Crystal  Case  Functional  Remark  Binding energy (positive if bound) relative to interstitial H 4.9 Å into the amorphous In₂O₃, Fermi level at the VBM of amorphous In₂O₃ [eV]  Binding energy versus interstitial H 4.9 Å into amorphous In₂O₃, positive if bound, E_F at the center of the a-In₂O₃ band gap [eV]  Binding energy (positive if bound) relative to interstitial H 4.9 Å into the amorphous In₂O₃, Fermi level at the CBM of amorphous In₂O₃ [eV]
Ga_In + H near the interface of amorphous HfO₂ on amorphous In₂O₃  3.1 angstroms inside the In₂O₃ (amorphous) from interface 1  HSE06  one site in one model; not checked against measurements  -0.22  -0.22  0.09